Relaxed structures from a DFT study of a Ge vacancy near the interface of GeO2 on Ge(001)

They can include metastable forms and reference structures, such as a clean host or a free molecule. Learned potentials proposed many of the starting structures, and made any amorphous part.

A periodic cell (Ge123H6O63, charge -3, net moment 1 μB), relaxed in r2SCAN:
192
Lattice="11.3532 0 0 0 11.3532 0 0.4811 -0.3806 28.5721" pbc="T T T"
H 5.552 5.402 0.011
O 9.13 7.946 0.514
O 5.681 1.055 0.648
O 3.13 2.862 0.853
H 11.353 5.413 1.234
Ge 9.843 9.475 1.175
Ge 1.963 7.418 1.299
Ge 3.978 8.928 1.325
Ge 7.223 1.646 1.361
Ge 1.966 1.66 1.461
Ge 4.291 4.058 1.478
Ge 10.287 4.441 1.758
Ge 6.027 8.028 2.545
Ge 3.165 11.126 2.518
Ge 8.525 11.17 2.519
Ge 2.966 5.65 2.75
Ge 8.456 5.826 2.668
Ge 0.18 8.435 2.682
Ge 0.217 2.714 2.838
Ge 5.93 2.942 2.943
Ge 10.045 1.205 4.037
Ge 7.104 9.769 4.04
Ge 4.505 1.266 4.085
Ge 10.083 6.987 4.119
Ge 1.618 9.902 4.069
Ge 1.585 4.208 4.21
Ge 4.472 7.012 4.17
Ge 7.392 4.317 4.301
Ge 3.062 2.733 5.516
Ge 3.003 8.429 5.524
Ge 8.694 8.495 5.48
Ge 0.156 11.251 5.524
Ge 8.712 2.693 5.55
Ge 0.162 5.635 5.599
Ge 5.888 11.256 5.572
Ge 5.833 5.601 5.657
Ge 1.589 1.346 6.929
Ge 7.301 1.309 7.003
Ge 4.451 4.13 7.023
Ge 10.127 4.145 6.973
Ge 1.616 7.023 7
Ge 7.296 7.073 6.962
Ge 4.433 9.844 6.964
Ge 10.106 9.835 6.981
Ge 3.007 -0.08 8.357
Ge 8.714 -0.094 8.431
Ge 5.888 2.726 8.424
Ge 0.211 2.759 8.402
Ge 3.027 5.583 8.418
Ge 8.696 5.603 8.356
Ge 0.183 8.42 8.406
Ge 5.874 8.448 8.407
Ge 4.429 1.313 9.81
Ge 10.153 1.332 9.831
Ge 7.3 4.193 9.802
Ge 4.473 7.003 9.83
Ge 10.119 6.989 9.816
Ge 1.618 9.847 9.803
Ge 1.617 4.168 9.853
Ge 7.285 9.848 9.862
Ge 0.225 -0.101 11.244
Ge 8.742 2.8 11.21
Ge 3.057 8.45 11.231
Ge 5.809 -0.106 11.253
Ge 3.054 2.739 11.262
Ge 5.882 5.57 11.253
Ge 11.534 5.586 11.254
Ge 8.718 8.409 11.259
Ge 7.25 1.396 12.544
Ge 1.629 7.025 12.623
Ge 1.665 1.281 12.683
Ge 4.467 4.163 12.706
Ge 10.146 4.166 12.712
Ge 7.287 6.99 12.672
Ge 10.17 9.832 12.671
Ge 4.423 9.84 12.753
Ge 8.657 -0.022 13.898
Ge 0.254 2.693 14.066
Ge 5.907 2.724 14.111
Ge 3.025 5.619 14.065
Ge 8.709 5.607 14.112
Ge 0.293 8.43 14.123
Ge 5.835 8.359 14.113
Ge 2.992 -0.127 14.248
Ge 7.331 9.866 15.321
Ge 10.115 1.255 15.388
Ge 1.667 4.136 15.472
Ge 7.316 4.164 15.546
Ge 10.207 6.984 15.499
Ge 4.556 1.255 15.591
Ge 4.293 7.066 15.608
Ge 1.645 9.737 15.803
Ge 9.2 8.942 16.565
Ge 10.941 10.757 16.737
Ge 9.021 2.919 16.81
Ge 11.396 5.319 16.846
Ge 5.658 5.455 16.809
Ge 3.389 3.021 16.869
Ge 5.965 11.072 16.908
O 10.181 4.127 17.371
Ge 2.807 8.142 17.442
O 4.517 4.258 17.51
H 6.842 0.555 17.846
H 0.657 5.811 18.143
O 6.47 6.374 18.115
O 8.456 8.729 18.176
O 2.657 2.314 18.328
Ge 4.611 9.59 18.346
O 10.758 0.155 18.368
O 8.523 2.202 18.369
O 2.2 7.393 19.095
O 3.928 10.931 19.3
O 6.681 3.856 19.549
O 10.71 7.496 19.53
O 5.576 8.711 19.584
Ge 6.361 7.158 19.675
Ge 9.185 8.353 19.714
O 1.032 9.802 19.794
Ge 8.22 3.044 19.856
Ge 10.966 10.812 19.948
Ge 2.574 2.791 20.002
Ge 0.949 8.071 20.086
O 0.985 3.47 20.215
O 3.752 4.041 20.326
O 9.534 4.103 20.306
O 7.936 7.385 20.45
O 9.594 9.861 20.528
Ge 5.42 4.379 20.672
O 5.507 6.112 20.806
Ge 3.959 0.099 20.943
O 11.278 0.77 21.028
O 2.779 1.389 21.031
O 8 1.924 21.186
Ge 11 3.911 21.241
O 5.555 0.693 21.347
O 11.326 5.502 21.806
O 1.085 7.958 21.833
O 3.601 10.11 22.001
Ge 6.512 1.925 22.116
O 5.83 3.544 22.162
O 10.756 2.883 22.63
Ge 11.117 1.174 22.714
Ge 0.392 6.765 22.906
O 5.789 8.461 23.172
O 9.85 0.214 23.377
Ge 4.385 9.494 23.433
O 3.35 2.79 23.463
O 10.279 7.409 23.648
O 1.188 0.987 23.725
O 6.865 1.572 23.768
H 3.905 3.491 23.827
O 1.63 6.256 24.036
O 4.614 6.142 24.168
O 7.581 6.422 24.191
O 3.137 8.615 24.287
Ge 6.031 7.208 24.408
O 4.892 10.886 24.369
Ge 2.109 2.228 24.553
Ge 3.11 6.913 24.725
Ge 6.445 0.21 24.772
Ge 9.245 6.575 24.806
O 7.789 10.444 24.758
O 10.059 5.026 24.911
Ge 9.406 -0.231 25.022
O 1.113 3.593 24.953
O 10.42 9.783 25.488
O 5.641 8.013 25.91
H 9.428 0.933 25.99
O 2.897 1.596 25.971
Ge 11.232 4.252 25.968
O 6.286 0.941 26.349
O 9.097 7.372 26.345
O 1.636 10.439 26.338
O 3.051 6.563 26.434
O 0.63 7.858 26.725
O 10.4 2.971 26.821
Ge 11.56 9.536 26.778
Ge 2.585 0.317 27.108
O 0.605 5.223 27.23
Ge 1.64 6.635 27.51
O 4.091 10.941 27.633
Ge 5.812 -0.056 27.698
Ge 5.774 8.252 27.681
O 6.703 9.79 27.656
O 8.757 4.965 27.823
Ge 8.634 6.705 27.912
O 6.918 6.951 28.145
Ge 9.605 3.452 28.345
O 10.911 10.012 28.33
O 1.669 0.856 28.485
O 5.367 4.321 28.512
O 8.446 2.125 28.555

A periodic cell (Ge123H6O63, charge -3, net moment 1 μB), relaxed in r2SCAN:
192
Lattice="11.3532 0 0 0 11.3532 0 0.4811 -0.3806 28.5721" pbc="T T T"
O 4.925 4.826 0.138
O 7.265 3.469 0.431
O 5.816 0.729 0.475
O 8.756 8.458 0.748
O 3.081 2.838 0.866
H 11.321 5.316 0.955
Ge 3.975 9.331 1.044
Ge 7.22 1.66 1.118
Ge 7.43 7.393 1.302
Ge 2.066 7.541 1.257
Ge 1.971 1.586 1.445
Ge 9.887 9.692 1.375
Ge 4.239 4.019 1.542
Ge 10.309 4.312 1.484
Ge 8.542 0.017 2.586
Ge 3.106 11.11 2.641
Ge 8.639 5.629 2.668
Ge 2.922 5.681 2.687
Ge 0.21 8.436 2.657
Ge 5.706 8.501 2.683
Ge 0.215 2.716 2.786
Ge 5.836 2.733 2.855
Ge 10.058 1.281 4.089
Ge 4.446 6.979 4.133
Ge 10.104 7.029 4.093
Ge 1.554 9.903 4.118
Ge 7.214 9.897 4.079
Ge 4.419 1.239 4.161
Ge 1.575 4.222 4.164
Ge 7.254 4.219 4.156
Ge 3.01 2.744 5.528
Ge 8.701 2.768 5.519
Ge 3.008 8.447 5.499
Ge 8.665 8.469 5.484
Ge 0.136 5.609 5.569
Ge 5.835 5.588 5.592
Ge 0.123 11.271 5.557
Ge 5.854 11.252 5.6
Ge 1.6 7.03 6.946
Ge 7.27 7.047 6.947
Ge 7.284 1.349 6.965
Ge 1.562 1.351 6.951
Ge 4.429 4.142 6.989
Ge 10.098 4.169 6.981
Ge 4.417 9.829 6.981
Ge 10.072 9.846 6.977
Ge 2.991 -0.077 8.358
Ge 8.678 -0.073 8.407
Ge 5.862 2.737 8.4
Ge 0.177 2.761 8.401
Ge 3.005 5.596 8.381
Ge 8.675 5.613 8.362
Ge 0.173 8.426 8.374
Ge 5.854 8.429 8.402
Ge 4.415 1.32 9.795
Ge 10.125 1.332 9.824
Ge 1.599 4.179 9.825
Ge 7.278 4.192 9.789
Ge 4.444 6.999 9.82
Ge 10.11 7.002 9.798
Ge 1.6 9.846 9.791
Ge 7.257 9.857 9.837
Ge 0.204 -0.101 11.228
Ge 5.787 -0.105 11.24
Ge 3.034 2.749 11.236
Ge 8.715 2.799 11.201
Ge 5.857 5.565 11.239
Ge 11.52 5.591 11.234
Ge 3.035 8.449 11.222
Ge 8.705 8.425 11.228
Ge 7.225 1.396 12.534
Ge 1.612 7.022 12.615
Ge 7.272 6.998 12.64
Ge 1.651 1.288 12.655
Ge 4.445 4.16 12.692
Ge 10.13 4.171 12.69
Ge 4.402 9.841 12.739
Ge 10.15 9.832 12.653
Ge 8.637 -0.025 13.877
Ge 0.24 2.696 14.04
Ge 5.88 2.721 14.103
Ge 3.01 5.614 14.057
Ge 8.692 5.617 14.086
Ge 0.272 8.428 14.104
Ge 5.822 8.359 14.091
Ge 2.973 -0.123 14.222
Ge 7.317 9.863 15.303
Ge 10.101 1.252 15.353
Ge 1.651 4.129 15.46
Ge 7.297 4.175 15.518
Ge 10.19 6.984 15.485
Ge 4.536 1.242 15.582
Ge 4.291 7.06 15.591
Ge 1.628 9.743 15.767
Ge 9.189 8.948 16.548
Ge 10.933 10.762 16.707
Ge 8.998 2.911 16.759
Ge 11.372 5.307 16.827
Ge 5.65 5.456 16.811
Ge 3.373 3.008 16.859
Ge 5.95 11.058 16.898
O 10.153 4.114 17.336
Ge 2.797 8.144 17.385
O 4.519 4.236 17.48
H 6.821 0.545 17.836
H 0.624 5.782 18.132
O 6.433 6.355 18.151
O 8.444 8.744 18.162
O 10.787 0.169 18.336
O 8.486 2.186 18.31
O 2.659 2.321 18.342
Ge 4.588 9.579 18.332
O 2.186 7.341 18.997
O 3.892 10.938 19.266
O 10.696 7.487 19.494
O 6.696 3.844 19.562
O 5.516 8.687 19.595
Ge 6.356 7.162 19.703
Ge 9.192 8.377 19.694
O 1.056 9.758 19.708
Ge 8.239 3.022 19.809
Ge 11.023 10.807 19.904
Ge 2.622 2.844 20.002
Ge 0.958 8.031 20.011
O 9.578 4.045 20.237
O 1.045 3.524 20.26
O 3.767 4.14 20.263
O 7.937 7.434 20.449
O 9.636 9.884 20.492
Ge 5.436 4.367 20.682
Ge 3.994 0.088 20.911
O 5.601 6.09 20.889
O 11.436 0.747 20.972
O 2.976 1.508 21.088
O 8.032 1.899 21.139
Ge 11.005 3.897 21.24
O 5.639 0.547 21.314
O 1.172 7.868 21.739
O 11.156 5.502 21.833
O 3.562 10.104 21.95
Ge 6.543 1.84 22.051
O 5.721 3.396 22.127
O 10.779 2.826 22.597
Ge 11.265 1.141 22.667
Ge 11.734 6.771 22.854
O 5.792 8.391 22.981
O 10.093 0.063 23.323
Ge 4.404 9.425 23.321
O 10.304 7.573 23.518
O 1.395 1.034 23.588
O 6.913 1.512 23.706
H 3.789 3.385 23.847
O 7.652 6.323 23.795
O 2.839 3.542 23.92
O 4.606 6.061 23.992
O 1.6 6.227 23.981
Ge 6.079 7.046 24.096
O 3.222 8.535 24.24
O 4.999 10.787 24.245
O 7.927 10.342 24.547
Ge 6.564 0.081 24.644
Ge 9.204 6.709 24.595
Ge 3.123 6.818 24.635
Ge 1.944 2.273 24.715
O 10.197 5.271 24.791
Ge 9.497 -0.267 24.947
O 0.466 2.929 25.361
O 6.007 7.635 25.748
O 10.409 9.796 25.657
H 9.389 0.982 25.794
O 2.979 1.499 25.886
Ge 10.979 4.309 26.031
O 8.818 7.526 26.086
O 6.488 0.68 26.273
O 3.054 6.53 26.347
O 1.685 10.334 26.298
O 0.553 7.778 26.737
O 9.584 3.556 26.774
Ge 7.292 7.867 26.919
Ge 11.614 9.491 26.872
Ge 2.736 0.174 27.01
O 0.711 5.102 27.138
O 4.258 10.711 27.313
Ge 1.661 6.592 27.459
O 7.066 9.522 27.46
Ge 5.991 10.924 27.538
O 7.2 6.733 28.241
O 1.855 0.69 28.42
Ge 9.407 2.897 28.397
O 9.187 1.131 28.543
O 11.161 9.953 28.483
H 6.304 4.085 28.56

A periodic cell (Ge123H6O63, charge -2), relaxed in r2SCAN:
192
Lattice="11.3532 0 0 0 11.3532 0 0.4811 -0.3806 28.5721" pbc="T T T"
H 5.583 5.342 0.018
O 9.155 7.927 0.516
O 5.677 1.077 0.662
O 3.122 2.845 0.875
H 11.358 5.408 1.244
Ge 9.862 9.455 1.179
Ge 1.972 7.405 1.274
Ge 3.985 8.916 1.31
Ge 7.233 1.653 1.358
Ge 1.953 1.645 1.475
Ge 4.288 4.04 1.49
Ge 10.284 4.433 1.745
Ge 3.159 11.107 2.524
Ge 8.523 11.157 2.506
Ge 6.011 8.007 2.553
Ge 2.955 5.637 2.747
Ge 8.445 5.806 2.668
Ge 0.186 8.407 2.682
Ge 0.197 2.702 2.842
Ge 5.929 2.929 2.953
Ge 10.026 1.19 4.041
Ge 7.096 9.757 4.032
Ge 4.495 1.252 4.088
Ge 10.076 6.968 4.119
Ge 1.609 9.879 4.076
Ge 1.567 4.197 4.211
Ge 4.448 6.998 4.179
Ge 7.38 4.306 4.314
Ge 3.042 2.718 5.515
Ge 2.98 8.407 5.543
Ge 8.677 8.477 5.476
Ge 0.136 11.23 5.524
Ge 8.69 2.672 5.561
Ge 0.14 5.614 5.606
Ge 5.871 11.234 5.572
Ge 5.81 5.586 5.663
Ge 1.566 1.329 6.928
Ge 7.274 1.29 7.014
Ge 4.424 4.114 7.029
Ge 10.102 4.126 6.982
Ge 1.582 6.998 7.02
Ge 7.272 7.06 6.963
Ge 4.412 9.828 6.97
Ge 10.079 9.819 6.986
Ge 2.979 -0.096 8.36
Ge 0.183 2.735 8.407
Ge 5.857 2.708 8.433
Ge 2.997 5.558 8.435
Ge 8.662 5.585 8.359
Ge 0.143 8.4 8.421
Ge 5.846 8.43 8.414
Ge 8.686 11.239 8.441
Ge 4.393 1.298 9.819
Ge 10.123 1.315 9.843
Ge 7.267 4.179 9.811
Ge 4.442 6.987 9.839
Ge 10.068 6.97 9.833
Ge 1.589 9.828 9.804
Ge 1.581 4.138 9.868
Ge 7.25 9.83 9.872
Ge 0.194 -0.129 11.249
Ge 8.707 2.786 11.219
Ge 3.019 8.431 11.237
Ge 5.778 -0.117 11.26
Ge 3.017 2.713 11.286
Ge 5.842 5.551 11.266
Ge 11.49 5.562 11.261
Ge 8.662 8.386 11.284
Ge 7.209 1.389 12.554
Ge 1.584 7.006 12.624
Ge 1.621 1.249 12.705
Ge 4.423 4.151 12.718
Ge 10.104 4.151 12.729
Ge 7.226 6.967 12.71
Ge 10.13 9.81 12.669
Ge 4.383 9.828 12.753
Ge 8.625 -0.039 13.886
Ge 5.86 2.717 14.124
Ge 11.565 2.673 14.082
Ge 2.958 5.593 14.075
Ge 8.672 5.594 14.142
Ge 5.778 8.365 14.145
Ge 11.586 8.389 14.126
Ge 2.988 -0.127 14.267
Ge 7.314 9.853 15.32
Ge 10.063 1.238 15.387
Ge 1.628 4.104 15.495
Ge 10.172 6.957 15.547
Ge 4.526 1.263 15.634
Ge 7.266 4.153 15.557
Ge 4.26 7.01 15.617
Ge 1.559 9.771 15.752
Ge 9.166 8.931 16.584
Ge 8.955 2.885 16.802
Ge 10.88 10.758 16.758
Ge 6.024 -0.223 16.903
Ge 3.348 3.021 16.922
Ge 11.355 5.268 16.879
Ge 5.634 5.439 16.859
Ge 2.964 8.394 17.316
O 10.117 4.088 17.35
O 4.486 4.253 17.552
H 6.916 0.628 17.805
O 6.426 6.432 18.119
H 0.601 5.682 18.205
O 8.419 8.801 18.205
O 10.741 0.145 18.39
O 8.46 2.165 18.357
O 2.584 2.37 18.388
Ge 4.738 9.702 18.413
O 2.128 7.477 18.672
O 3.965 10.993 19.342
O 10.72 7.513 19.371
O 6.722 3.906 19.57
O 5.589 8.731 19.647
Ge 6.383 7.174 19.704
Ge 9.206 8.359 19.699
O 1.085 9.8 19.747
Ge 8.229 3.025 19.851
Ge 0.979 8.057 19.874
Ge 11.013 10.801 19.962
Ge 2.596 2.844 20.069
O 9.6 4.027 20.219
O 3.817 4.057 20.343
O 1.078 3.628 20.381
O 7.98 7.37 20.44
O 9.678 9.814 20.567
Ge 5.472 4.404 20.718
O 5.534 6.14 20.84
Ge 3.975 0.149 20.998
O 11.352 0.754 21.032
O 2.788 1.427 21.074
O 8.018 1.922 21.191
Ge 10.974 3.909 21.292
O 5.574 0.737 21.378
O 1.25 7.717 21.567
O 11.015 5.506 21.931
O 3.606 10.146 22.024
Ge 6.552 1.947 22.155
O 5.894 3.575 22.202
O 10.713 2.837 22.638
Ge 11.153 1.149 22.725
Ge 0.464 6.748 22.819
O 5.829 8.526 23.156
O 9.909 0.145 23.36
Ge 4.409 9.523 23.448
O 3.395 2.807 23.493
O 1.235 1.003 23.72
O 10.469 7.522 23.671
O 6.917 1.584 23.797
H 3.96 3.49 23.877
O 1.761 6.217 23.865
O 4.721 6.174 24.133
O 7.697 6.563 24.125
O 3.167 8.61 24.273
Ge 6.115 7.271 24.383
O 4.906 10.922 24.379
Ge 2.132 2.254 24.564
Ge 3.181 6.894 24.663
Ge 6.466 0.226 24.798
Ge 9.358 6.673 24.768
O 7.806 10.457 24.771
O 1.107 3.61 24.914
O 10.099 5.09 24.884
Ge 9.429 -0.226 25.018
O 10.411 9.786 25.53
H 9.463 0.977 25.938
Ge 11.237 4.275 25.944
O 5.685 8.051 25.891
O 2.895 1.641 26.003
O 9.166 7.403 26.338
O 1.636 10.483 26.314
O 6.292 0.965 26.366
O 3.072 6.497 26.36
O 0.708 7.871 26.665
O 10.392 2.995 26.786
Ge 11.595 9.536 26.775
Ge 2.584 0.341 27.116
O 0.615 5.232 27.214
Ge 1.682 6.626 27.463
O 4.088 10.958 27.639
Ge 5.807 -0.032 27.712
Ge 5.805 8.273 27.667
O 6.711 9.821 27.667
O 8.755 4.974 27.814
Ge 8.666 6.716 27.885
O 6.955 6.984 28.126
Ge 9.608 3.462 28.321
O 10.984 9.976 28.352
O 1.658 0.855 28.496
O 5.355 4.307 28.522
O 8.451 2.132 28.55

A periodic cell (Ge123H6O63, charge -2), relaxed in r2SCAN:
192
Lattice="11.3532 0 0 0 11.3532 0 0.4811 -0.3806 28.5721" pbc="T T T"
O 8.103 2.053 0.006
H 4.156 9.342 0.045
O 8.563 8.485 0.238
Ge 6.909 5.719 0.448
O 5.344 4.859 0.467
O 5.643 0.802 0.626
O 3.169 2.958 0.85
Ge 9.669 9.576 1.02
H 11.143 5.408 1.146
Ge 1.967 7.469 1.342
Ge 7.14 1.429 1.377
Ge 2.044 1.678 1.385
Ge 3.903 9.088 1.522
Ge 10.204 4.29 1.59
Ge 4.308 4.075 1.667
Ge 11.351 8.433 2.518
Ge 8.359 5.539 2.601
Ge 5.873 8.057 2.623
Ge 8.502 11.143 2.583
Ge 3.016 11.136 2.657
Ge 0.189 2.671 2.76
Ge 2.882 5.673 2.797
Ge 5.815 2.736 2.97
Ge 9.962 1.242 4.032
Ge 9.887 7.031 3.974
Ge 7.004 9.78 4.043
Ge 1.367 9.89 4.059
Ge 4.347 1.207 4.2
Ge 1.471 4.196 4.177
Ge 4.333 7.039 4.239
Ge 7.152 4.229 4.288
Ge 2.916 2.735 5.545
Ge 8.615 2.721 5.538
Ge 11.314 5.606 5.495
Ge 2.807 8.447 5.526
Ge 8.527 8.463 5.462
Ge 11.345 11.254 5.549
Ge 5.765 11.209 5.615
Ge 5.678 5.596 5.673
Ge 1.458 1.322 6.944
Ge 7.173 1.317 6.989
Ge 4.308 4.118 7.043
Ge 10.003 4.151 6.978
Ge 1.411 7.006 6.955
Ge 7.172 7.037 6.968
Ge 4.282 9.814 6.981
Ge 9.947 9.816 6.973
Ge 2.884 -0.09 8.374
Ge 8.571 -0.101 8.425
Ge 5.758 2.718 8.432
Ge 11.437 2.744 8.4
Ge 2.858 5.579 8.396
Ge 8.571 5.589 8.373
Ge 5.733 8.415 8.404
Ge 11.377 8.408 8.405
Ge 4.301 1.307 9.822
Ge 10.023 1.319 9.829
Ge 7.172 4.181 9.812
Ge 4.325 6.986 9.822
Ge 9.971 6.984 9.838
Ge 1.488 9.826 9.795
Ge 1.482 4.149 9.858
Ge 7.138 9.837 9.854
Ge 11.459 -0.117 11.235
Ge 8.619 2.789 11.218
Ge 2.928 8.438 11.232
Ge 5.689 -0.108 11.258
Ge 2.929 2.733 11.279
Ge 5.742 5.56 11.253
Ge 11.404 5.574 11.256
Ge 8.565 8.406 11.275
Ge 7.128 1.391 12.555
Ge 1.508 7.006 12.622
Ge 1.538 1.26 12.693
Ge 4.341 4.162 12.719
Ge 10.025 4.159 12.722
Ge 7.138 6.976 12.698
Ge 4.303 9.835 12.745
Ge 10.051 9.823 12.658
Ge 8.558 -0.026 13.885
Ge 5.787 2.731 14.119
Ge 11.497 2.69 14.078
Ge 2.888 5.606 14.085
Ge 8.597 5.605 14.132
Ge 5.709 8.38 14.138
Ge 11.52 8.403 14.107
Ge 2.916 -0.113 14.252
Ge 7.26 9.858 15.315
Ge 10 1.251 15.382
Ge 1.568 4.106 15.506
Ge 10.11 6.973 15.526
Ge 4.458 1.27 15.622
Ge 7.204 4.156 15.556
Ge 4.206 7.028 15.615
Ge 1.51 9.773 15.735
Ge 9.123 8.947 16.577
Ge 10.843 10.768 16.733
Ge 8.898 2.892 16.81
Ge 5.979 -0.198 16.882
Ge 3.301 3.025 16.933
Ge 11.293 5.293 16.866
Ge 5.592 5.464 16.854
O 10.026 4.141 17.323
Ge 2.938 8.421 17.316
O 4.456 4.257 17.524
H 6.875 0.676 17.762
O 6.375 6.47 18.108
H 0.525 5.711 18.195
O 8.425 8.815 18.214
O 10.763 0.15 18.365
O 8.479 2.192 18.391
O 2.58 2.378 18.419
Ge 4.726 9.731 18.418
O 2.114 7.465 18.641
O 10.728 7.512 19.416
O 4.02 11.049 19.357
O 6.864 4.025 19.617
O 5.596 8.764 19.636
Ge 6.387 7.205 19.703
Ge 9.224 8.386 19.709
O 1.113 9.786 19.723
Ge 8.337 3.086 19.882
Ge 1.003 8.045 19.884
Ge 11.061 10.816 19.937
Ge 2.687 2.853 20.101
O 9.753 4.041 20.22
O 3.958 4.024 20.29
O 7.987 7.398 20.43
O 1.218 3.701 20.465
O 9.71 9.854 20.548
Ge 5.57 4.443 20.747
O 5.545 6.182 20.851
Ge 4.083 0.175 21.025
O 11.478 0.788 20.959
O 2.89 1.449 21.12
O 8.117 1.99 21.225
Ge 11.088 3.938 21.346
O 5.679 0.793 21.374
O 1.358 7.692 21.551
O 3.75 10.131 22.007
O 11.12 5.5 22.062
Ge 6.649 1.994 22.186
O 5.982 3.619 22.234
O 10.815 2.816 22.647
Ge 11.319 1.145 22.67
Ge 0.646 6.751 22.876
O 6 8.52 23.136
O 10.132 0.052 23.261
Ge 4.593 9.521 23.419
O 3.459 2.929 23.495
O 1.392 1.02 23.675
O 7.034 1.634 23.825
O 2.024 6.238 23.834
O 10.718 7.556 23.775
H 4.037 3.578 23.915
O 7.948 6.549 23.95
O 4.977 6.269 24.331
O 3.389 8.655 24.341
O 5.085 10.961 24.282
Ge 6.433 7.332 24.409
Ge 2.25 2.267 24.569
O 7.994 10.45 24.619
Ge 3.388 6.939 24.724
Ge 6.649 0.202 24.756
Ge 9.495 6.757 24.813
Ge 9.597 -0.217 24.918
O 1.183 3.563 25.006
O 10.236 5.179 25.054
O 10.539 9.829 25.553
H 9.594 1.041 25.758
O 3.096 1.55 25.912
O 6.532 8.125 25.938
Ge 11.341 4.273 26.05
O 9.17 7.549 26.317
O 1.786 10.381 26.283
O 6.558 0.759 26.397
O 3.158 6.585 26.415
O 10.46 2.938 26.786
O 0.683 7.854 26.814
Ge 11.693 9.56 26.819
Ge 2.845 0.205 26.993
O 0.816 5.166 27.309
Ge 7.779 8.058 27.349
O 4.337 10.721 27.353
Ge 1.77 6.653 27.514
Ge 6.058 10.983 27.644
O 8.345 4.436 27.817
O 7.238 9.714 27.836
O 6.873 6.774 28.174
Ge 9.487 3.161 28.251
O 1.944 0.761 28.382
O 11.107 10.11 28.375
